Calculated properties

[DFT-PBEsol] substitutional Cr on the Rh site at the Σ3 (111)[11̄0] symmetric tilt grain boundary of CsCl-type RhAl, one solute atom per 0.61 nm² (remark: not checked against measurements): segregation energy at the most stable site, relative to a substitutional site in bulk RhAl (negative = favorable segregation) = -0.28 eV